We ran r²SCAN+rVV10//rev-vdW-DF2 on the reaction Ni(cyclo[C(CHCH3)CHCHCHCH])(EtCp)* → Ni(EtCp)* + cyclo[C(CHCH3)CHCHCHCH]* on Al-terminated Ni2Al3(10-11) (remark: the same calculation in rev-vdW-DF2 missed its lab check) and found that its activation barrier from the adsorbed reactant is 0.35 eV.